DFT results

MoAgNi2 (I-4m2) | AM05 | ΔHf 0.3 eV/atom
Rh3AuAl4 (No. 123) | PET-OMat-S (machine-learned potential) | ΔHf -0.9 eV/atom
Sc2InGaN4 (No. 65) | PET-OMAD-S (machine-learned potential) | ΔHf -1.0 eV/atom
VMoSiGe3 (No. 8) | PET-OMat-S (machine-learned potential) | ΔHf -0.2 eV/atom
Sr2Sc3InO8 (No. 8) | r2SCAN+D3(BJ)-ATM (remark: doubtful: it includes the strain energy of another functional's geometry) | ΔHf -3.3 eV/atom
Ta2HfW5 (No. 25) | DFT (r2SCAN) | ΔHf 0.1 eV/atom
CsK2H6N3 (No. 8) | DFT (PBEsol) | ΔHf -0.4 eV/atom
In3AlPNSb2 (Pm) | DFT (r2SCAN) | ΔHf -0.2 eV/atom
W2NbIr (P42/mmc) | r2SCAN+SOC | ΔHf -0.2 eV/atom
ZrTaAlC (No. 187) | hybrid DFT (HSE06) (remark: doubtful: it includes the strain energy of another functional's geometry) | ΔHf -0.7 eV/atom
Zr3V2NbN6 (P3m1) | MACE-MPA-0 (machine-learned potential) | ΔHf -1.3 eV/atom
PtAl7 (Fm-3m) | rev-vdW-DF2 (remark: doubtful: it includes the strain energy of another functional's geometry) | ΔHf -0.2 eV/atom
TiCu5 (No. 216) | hybrid DFT (HSE06) (remark: doubtful: it includes the strain energy of another functional's geometry) | ΔHf 0.1 eV/atom
Zn3BeN2O (No. 123) | AM05 (remark: doubtful: it includes the strain energy of another functional's geometry) | ΔHf -0.3 eV/atom
CsLi2As (No. 166) | DFT (r2SCAN) | ΔHf -0.7 eV/atom
BaCoPtP2 (I-4m2) | SevenNet-l3i5 (machine-learned potential) | ΔHf -0.8 eV/atom